DFT results

Q: What does PET-OMAD-S (machine-learned potential) give for ordered ZrIrGa0.5Al0.5 [#187] (remark: without LO-TO splitting)?
A: The top zone-centre optical mode is 359 1/cm.

Q: What does hybrid DFT (HSE06) give for Li3AcAs2 [P-3m1] (remark: without LO-TO splitting)?
A: The top zone-centre optical mode is 390 1/cm.

Q: What does PET-OMat-S (machine-learned potential) give for the sodium yttrium indium chloride NaYIn2Cl6 [#146] (remark: without LO-TO splitting)?
A: The top zone-centre optical mode is 257 1/cm.

Task: estimate the PET-OMAD-S (machine-learned potential) result for intermetallic Pt3AuCd4 [#123] (remark: without LO-TO splitting).
Answer: top zone-centre optical mode 174 1/cm

Q: What does PET-OMat-S (machine-learned potential) give for the potassium silver cobalt chloride K2AgCoCl6 [#164] (remark: without LO-TO splitting)?
A: The top zone-centre optical mode is 319 1/cm.

Task: estimate the DFT-PBEsol result for the magnesium silver manganese oxide MgAg2MnO4 [#10] (remark: without LO-TO splitting).
Answer: top zone-centre optical mode 646 1/cm

Task: estimate the SevenNet-0 (machine-learned potential) result for the sodium magnesium copper fluoride Na2MgCuF6 [#146] (remark: without LO-TO splitting).
Answer: top zone-centre optical mode 452 1/cm

Task: estimate the MACE-MPA-0 (machine-learned potential) result for the mercury manganese selenide HgMn6Se7 [#119] (remark: without LO-TO splitting).
Answer: top zone-centre optical mode 196 1/cm

Task: estimate the PET-MAD-S 1.6 (machine-learned potential) result for Ga4AsBi3 [P-43m] (remark: without LO-TO splitting).
Answer: top zone-centre optical mode 214 1/cm

Task: estimate the r²SCAN+D3(BJ) result for C12H12O4 [#12] (under an applied pressure of 1.5 GPa) (remark: without LO-TO splitting).
Answer: top zone-centre optical mode 3206 1/cm

Q: What does DFT-PBEsol give for the scandium titanium tin nitride Sc3TiSn2N2 [#156] (remark: without LO-TO splitting)?
A: The top zone-centre optical mode is 520 1/cm.

Task: estimate the DFT-PBEsol result for InGaF6 [R-3] (remark: without LO-TO splitting).
Answer: top zone-centre optical mode 609 1/cm

Q: What does DFT-PBEsol give for the palladium sulfide PdS5 [#12] (remark: without LO-TO splitting)?
A: The top zone-centre optical mode is 433 1/cm.

Task: estimate the hybrid DFT (HSE06) result for the silver copper bismuth selenide AgCu2BiSe4 [#121] (remark: without LO-TO splitting).
Answer: top zone-centre optical mode 197 1/cm

Q: What does MACE-MPA-0 (machine-learned potential) give for V8Re [I4/mmm] (remark: without LO-TO splitting)?
A: The top zone-centre optical mode is 287 1/cm.

Q: What does PET-OMat-S+D3(BJ) (machine-learned potential) give for the cadmium gallium lead arsenide CdGa2PbAs4 [#121] (remark: without LO-TO splitting)?
A: The top zone-centre optical mode is 236 1/cm.

Q: What does PET-OMat-S (machine-learned potential) give for intermetallic MnFe2Pt2Pd5 [#99] (remark: without LO-TO splitting)?
A: The top zone-centre optical mode is 245 1/cm.

Q: What does DFT-PBEsol give for intermetallic MnFe2PtNi4 [#123] (remark: without LO-TO splitting)?
A: The top zone-centre optical mode is 291 1/cm.

Task: estimate the PET-OMAD-S (machine-learned potential) result for the magnesium silver aluminum telluride Mg2AgAlTe4 [#121] (remark: without LO-TO splitting).
Answer: top zone-centre optical mode 302 1/cm

Task: estimate the N12 result for CdZn3S3Se [Cm] (remark: without LO-TO splitting).
Answer: top zone-centre optical mode 318 1/cm

Task: estimate the PET-OMat-S (machine-learned potential) result for V3MnIr4 [Cmmm] (remark: without LO-TO splitting).
Answer: top zone-centre optical mode 249 1/cm

Task: estimate the MACE-MPA-0 (machine-learned potential) result for AgCuCdSiS4 [#82] (remark: without LO-TO splitting).
Answer: top zone-centre optical mode 459 1/cm

Q: What does PET-MAD-S 1.6 (machine-learned potential) give for SnCd4Se2Te3 [#160] (remark: without LO-TO splitting)?
A: The top zone-centre optical mode is 148 1/cm.

Task: estimate the PET-OMat-S (machine-learned potential) result for intermetallic Cr3Sn [#223] (remark: without LO-TO splitting).
Answer: top zone-centre optical mode 289 1/cm

Q: What does MACE-MPA-0 (machine-learned potential) give for intermetallic Ti3Fe4 [#139] (remark: without LO-TO splitting)?
A: The top zone-centre optical mode is 276 1/cm.

Task: estimate the DFT (r2SCAN) result for the zinc copper selenide Zn3CuSe4 [#215] (remark: without LO-TO splitting).
Answer: top zone-centre optical mode 216 1/cm

Task: estimate the PET-OMat-S (machine-learned potential) result for Ga3Al3N4P2 [P3m1] (remark: without LO-TO splitting).
Answer: top zone-centre optical mode 699 1/cm

Q: What does PET-OMat-S (machine-learned potential) give for Cu5Co3Ni6 [Cm] (remark: without LO-TO splitting)?
A: The top zone-centre optical mode is 288 1/cm.

Q: What does hybrid DFT (HSE06) give for intermetallic LaLu5Ru4Ni2 [#139] (remark: without LO-TO splitting)?
A: The top zone-centre optical mode is 175 1/cm.

Task: estimate the DFT (LDA) result for TiSiC2 [#186] (remark: without LO-TO splitting).
Answer: top zone-centre optical mode 804 1/cm

Task: estimate the MACE-MPA-0 (machine-learned potential) result for intermetallic CoAgCu2 [#10] (remark: without LO-TO splitting).
Answer: top zone-centre optical mode 236 1/cm

Q: What does MACE-MPA-0 (machine-learned potential) give for intermetallic Fe5CoNi [#160] (remark: without LO-TO splitting)?
A: The top zone-centre optical mode is 217 1/cm.